First-principles data

Task: estimate the r2SCAN meta-GGA result for a neutral Ir vacancy (site 1 of 3) in RuIr5 (Cmmm) (36-atom cell).
Answer: mean outward NN displacement Δr around the defect -0.031 Å and maximum change in position of a host atom 0.059 Å

Task: estimate the r2SCAN meta-GGA result for a Fe_Co⁰ center (14-fold site) in FeCoAl (P3m1) (36-atom host supercell).
Answer: mean outward NN displacement Δr around the defect 0.008 Å and maximum change in position of a host atom 0.140 Å